Simulation summary

Ca2RhLiN [P4/mmm] was studied in HSE06, where its second-order elastic constant C33 equals 271.9 GPa, its second-order elastic constant C44 equals 30.00 GPa, its Poisson's ratio from the Hill-averaged bulk and shear moduli equals 0.258, its speed of sound (longitudinal, polycrystalline) equals 5.837 km/s, its polycrystalline shear wave velocity equals 3.332 km/s and its Debye temperature ΘD from the average sound velocity equals 410.1 K.
Sr2Sc2O5 [P4/mmm] was studied in HSE06, where its ΔHf equals -3.28 eV per atom.